[PBEsol] monoclinic TiMoNi4Si9 (Cm), Co_Ni defect (site 4 of 4), 1-in-12 replacement: substitution energy E_sub = -0.55 eV
[PET-OMAD-S (machine-learned potential)] tetragonal CaZr2Pd9 (P4/mmm), Mo_Zr defect, 1-in-4 replacement: substitution energy E_sub = 3.48 eV
[r2SCAN+rVV10] 4H-SnS2, Be_Sn defect, 1-in-8 replacement: substitution energy E_sub = 0.59 eV
[PBEsol] cubic NiAl7 (Fm-3m), Sn_Al defect (next to 12 Al), 1-in-28 replacement: substitution energy E_sub = 1.09 eV
[r2SCAN] hexagonal Ni3In (P6_3/mmc), Zr_In defect, 1-in-6 replacement: substitution energy E_sub = -1.26 eV
[HSE06] trigonal Mg3TiZn8 (P3m1), Sn_Mg defect (next to 4 Mg and 12 Zn), 1-in-9 replacement: substitution energy E_sub = 0.59 eV
[PET-OMat-S (machine-learned potential)] monoclinic K2TlInO4 (P2/m), Ga_Tl defect, 1-in-6 replacement: substitution energy E_sub = -2.22 eV
[HSE06] SrZnBiF (P4/nmm), Te substituting for Bi, 1 in 8 (remark: doubtful: it includes the strain energy of another functional's geometry): substitution energy E_sub = -0.35 eV
[r2SCAN+SOC] monoclinic NbW3CN3 (Cm), Bi_W defect (next to 1 C and 5 N), 1-in-9 replacement (remark: doubtful: it includes the strain energy of another functional's geometry): substitution energy E_sub = 5.36 eV
[LDA] orthorhombic YAgZrS4 (Imma), Br_S defect (next to 1 Ag, 2 Y and 1 Zr), 1-in-16 replacement (remark: doubtful: it includes the strain energy of another functional's geometry): substitution energy E_sub = -0.20 eV
[r2SCAN] C15 TiCo2, Pt_Co defect, 1-in-16 replacement: substitution energy E_sub = -0.69 eV
[PET-MAD-S 1.6 (machine-learned potential)] tetragonal InAlP2 (I-42d), Cd_In defect, 1-in-8 replacement: substitution energy E_sub = 0.67 eV
[r2SCAN+SOC] Ca3Cu2 (P4/mbm), Y substituting for Ca (6-fold site), 1 in 18 (remark: doubtful: it includes the strain energy of another functional's geometry): substitution energy E_sub = -0.15 eV
[PBEsol] Mo6SnSe8 Chevrel phase, As_Sn defect, 1-in-4 replacement: substitution energy E_sub = 1.44 eV
[AM05] zinc-blende SiGe, Re_Si defect, 1-in-27 replacement (remark: doubtful): substitution energy E_sub = 3.40 eV
[r2SCAN] tetragonal LiUN2 (I4_1/amd), C_N defect, 1-in-16 replacement (remark: doubtful: it includes the strain energy of another functional's geometry): substitution energy E_sub = 3.00 eV